r2SCAN run on Cr12 Ga2 Se24 Zn3 (I-4m2) finished: electron effective mass = 0.24 m_e
r2SCAN run on Hf6CuP2 (P-62m) finished: mean Hf Bader volume = 16.6 Å³, mean Cu Bader volume = 18.5 Å³, mean P Bader volume = 22.6 Å³
r2SCAN run on Ca2 Cu1 Ir2 (Immm) finished: worst-axis ρ0λ = 63.0 ×10⁻¹⁶ Ω m²
r2SCAN+rVV10 run on copper silver selenide (AgCuSe) (Cm) finished: hole effective mass along the b axis = 0.24 m_e, hole mass 10° off the c-axis = 1.2 m_e, hole effective mass at 10 degrees from the direction perpendicular to the bc plane = 13 m_e
r2SCAN run on Pt1 Y2 Zn1 (Amm2) finished: shear modulus μ = 23.1 GPa, E-modulus = 63.5 GPa, Poisson's ratio = 0.37, mass density = 8.02 g/cc, bulk modulus of elasticity = 83.8 GPa, universal anisotropy = 1.2
r2SCAN run on Ca5La (P-6m2) finished: DOS(EF) = 0.46 per eV per atom
r2SCAN+rVV10 run on CeSb (P4/mmm) finished: magnitude of the Ce spin magnetic moment with spin-orbit coupling = 1.19 μ_B
r2SCAN run on L12 LuAl3 finished: bare conduction-electron plasma energy Ep = 6.21 eV, lowest plasmon excitation energy = 15.79 eV, solar absorptance at zero transmittance = 40 %, visible light transmission (VLT) through a 10 nm film = 12 %, mean interband ε″ (800–2500 nm) = 11